Within PBEsol on r²SCAN+rVV10 geometries, perovskite BaTiO$_{3}$ with 1 Ba replaced by Nd and 1 Ti by Al in a supercell of 8 formula units (1 SQS cell, unstressed, sp. gr. R3m, a$_{pc}$ ≤ b$_{pc}$ ≤ c$_{pc}$) (remark: not checked against measurements) is found to have an average oxygen Born charge along a of -3.03 e, an average Born effective charge of O along the b axis of -3.03 e and an average dynamical effective charge of oxygen in the c direction of -3.03 e. TiO$_{2}$:Dy,F (rutile, 1 Dy_Ti + 1 F_O in 16 f.u.) (most stable configuration found, cell and ions fully relaxed, Cm symmetry, ideal rutile axes (a ≤ b)) was studied in PBEsol on r²SCAN+rVV10 geometries (remark: not checked against measurements; the rutile cell can't hold a distortion that may lower it), where its average oxygen Born charge along a equals -2.94 e, its average Born effective charge of O along the b axis equals -2.93 e, its average dynamical effective charge of oxygen in the c direction equals -3.61 e, its average fluorine Born charge along a equals -1.61 e, its average Born effective charge of F along the b axis equals -1.64 e and its average dynamical effective charge of fluorine in the c direction equals -1.82 e. Within PBEsol on r²SCAN+rVV10 geometries, the Ba$_{4}$Zr$_{3}$O$_{10}$ member of the Ruddlesden-Popper homologous series ((001) film strained biaxially by +2%, Cmce (formerly Cmca), ideal RP cell axes, a ≤ b) (remark: not checked against measurements) is found to have an average oxygen Born charge along a of -2.81 e, an average Born effective charge of O along the b axis of -2.81 e and an average dynamical effective charge of oxygen in the c direction of -2.92 e. rutile TiO2 with 1 In for Ti and 1 interstitial H in 16 formula units (lowest arrangement found, stress-free, space group P1, the ideal rutile cell's axes a ≤ b) was studied in PBEsol on r²SCAN+rVV10 geometries (remark: not checked against measurements; the rutile cell can't hold a distortion that may lower it), where its average oxygen Born charge along a equals -2.93 e, its average Born effective charge of O along the b axis equals -2.97 e, its average dynamical effective charge of oxygen in the c direction equals -3.58 e, its average hydrogen Born charge along a equals 0.76 e, its average Born effective charge of H along the b axis equals 0.55 e and its average dynamical effective charge of hydrogen in the c direction equals 0.46 e. Within PBEsol on r²SCAN+rVV10 geometries, TiO$_{2}$:La,Cl (rutile, 1 La_Ti + 1 Cl_O in 16 f.u.) (most stable configuration found, cell and ions fully relaxed, Cm symmetry, ideal rutile axes (a ≤ b)) (remark: not checked against measurements; the rutile cell can't hold a distortion that may lower it; its symmetry isn't settled) is found to have an average oxygen Born charge along a of -2.74 e, an average Born effective charge of O along the b axis of -2.74 e, an average dynamical effective charge of oxygen in the c direction of -3.48 e, an average chlorine Born charge along a of -1.33 e, an average Born effective charge of Cl along the b axis of -1.33 e and an average dynamical effective charge of chlorine in the c direction of -1.63 e. Within PBEsol on r²SCAN+rVV10 geometries, rutile TiO2 with 1 Lu for Ti and 1 interstitial H in 16 formula units (lowest arrangement found, stress-free, space group P1, the ideal rutile cell's axes a ≤ b) (remark: not checked against measurements; the rutile cell can't hold a distortion that may lower it) is found to have an average oxygen Born charge along a of -2.95 e, an average Born effective charge of O along the b axis of -2.99 e, an average dynamical effective charge of oxygen in the c direction of -3.60 e, an average hydrogen Born charge along a of 0.77 e, an average Born effective charge of H along the b axis of 0.55 e and an average dynamical effective charge of hydrogen in the c direction of 0.45 e.